hybrid DFT (HSE06) run on Be2Zn2STe3 (space group Pmm2), at 2 GPa finished: largest Te–ligand distance in the first coordination shell = 2.585 Å, volume change = -3.068 %
hybrid DFT (HSE06) run on TiCu5 (space group F-43m), +1.5% uniaxial strain along [110], other dimensions held finished: calculated electronic band gap = 0.0 eV
MACE-MPA-0 (machine-learned potential) run on ScNbCo4 (space group F-43m, cubic) finished: longitudinal sound velocity vl (polycrystalline) = 5.653 km s⁻¹, speed of sound (shear waves, polycrystal) = 2.774 km s⁻¹, Debye characteristic temperature from elastic data = 392.4 K
SevenNet-0+D3(BJ) (machine-learned potential) run on ordered LuIn0.5Ga0.5CO (space group P3m1, trigonal) finished: elastic stiffness coefficient c44 = 27.64 GPa, ν_VRH = 0.359, longitudinal sound velocity vl (polycrystalline) = 4.957 km s⁻¹, speed of sound (shear waves, polycrystal) = 2.324 km s⁻¹, Debye characteristic temperature from elastic data = 323.0 K